Crystal, Space group, System, Functional, Remark, Result
C-type gadolinia, -, "Er_{Gd} (site 2 of 2), on 1 of 16 sublattice sites", HSE, -, calculated gap between filled and empty levels 5.109 eV; net spin moment of the cell 108 μB; largest spin moment on one atom 6.844 μB
TaPd2Cu, "I4/mmm, #139", "(100)-oriented surface, 7.7 Å thick film", HSE, -, calculated band gap 0.00 eV
NbW4S10, "Cm, #8", "neutral V_{S} (site 3 of 10), vs. pure elements, 30 atoms/cell", HSE06+D3(BJ), doubtful: it includes the strain energy of another functional's geometry, formation energy 3.97 eV
Fr2MgF4, I4/mmm, "(100) surface, 6.3 Å film", HISS, -, calculated smallest direct gap 6.297 eV
WMoS3Se, Pmc21, "Sb substituting for S (site 3 of 3), 1 in 12", r²SCAN+D3(BJ), "doubtful: the moment doesn't fit the electron count, so bands are partly filled on this k-mesh", net spin moment of the cell 0.885 μB; largest spin moment on one atom 0.153 μB
FeRhPdZn, F-43m, -, r²SCAN+rVV10, -, density of states within about 0.2 eV of the Fermi level 0.614 states/eV per atom; mean Fermi velocity 3.123 10⁵ m/s; spin polarisation near the Fermi level -72.03 %; largest spin moment on one atom 3.442 μB
YPdAl5, "P4/mmm, #123", "neutral V_{Al} (12-fold site), vs. pure elements, 28 atoms/cell", MACE-MPA-0 (machine-learned potential), -, formation energy 1.99 eV
PdAuAgIn2, P3m1, -, HSE, -, calculated band gap 0.00 eV
HfZr2S5Te, "P1, #1", -, rev-vdW-DF2, doubtful, mean electron effective mass 0.55 m_e
Mg2CdZnTe4, "R3m, #160", "(11-20)-oriented surface, 11.2 Å thick film", HSE, -, calculated band gap 2.70 eV
W3GeSi5, I4mm, "(110) surface, 9.1 Å film", HSE, -, density of states within about 0.2 eV of the Fermi level 0.340 states/eV per atom
Fe-langasite Sr3Fe3Si2SbO14, -, "Ni_{Fe}, on 1 of 6 sublattice sites", vdW-DF2, not the ground state; doubtful: it includes the strain energy of another functional's geometry, substitution energy 2.15 eV